Within TASK on r2SCAN geometries, AlSb (F-43m) with Se on 6.25% of the Sb sites (1.1×10²¹ cm⁻³) (periodic array of neutral dopants, at the undoped r2SCAN+rVV10 lattice, no spin-orbit coupling) (remark: the same calculation in HSE06 missed its lab check; the mass is rough, as the band is strongly mixed; the sampled k-points may miss some valleys) is found to have an optical effective mass of electrons m*_opt of 0.455 m_0 and an unscreened Drude plasma energy of 1.80 eV.
Within LAK on r2SCAN geometries, MgZnO2 (Pmc21) with In on 12.5% of the Zn sites (2.6×10²¹ cm⁻³) (ordered alloy, periodic array of neutral dopants, at the undoped r2SCAN lattice, no spin-orbit coupling) (remark: the same calculation in HSE06 missed its lab check) is found to have an optical effective mass of electrons m*_opt of 0.618 m_0 and an unscreened Drude plasma energy of 2.43 eV.
ZnO (hexagonal, P63mc) with 2.78% Ge occupancy on the Zn site (1.2×10²¹ cm⁻³) (ordered neutral dopants, r2SCAN lattice parameters of the pristine host, site symmetry 3m, spin-orbit coupling neglected) was studied in HSE06 on r2SCAN geometries (remark: this method missed its lab check; another form is close in energy, and other methods may prefer it), where its optical effective mass of electrons m*_opt equals 0.515 m_0 and its unscreened Drude plasma energy equals 2.51 eV.
Within HSE06 on r2SCAN geometries, wurtzite CdSe (P63mc) with Ga on 6.25% of the Cd sites (1.1×10²¹ cm⁻³) (periodic array of neutral dopants, at the undoped r2SCAN+rVV10 lattice, no spin-orbit coupling) (remark: this method missed its lab check; the mass is rough, as the band is strongly mixed) is found to have an optical effective mass of electrons m*_opt of 0.433 m_0 and an unscreened Drude plasma energy of 1.87 eV.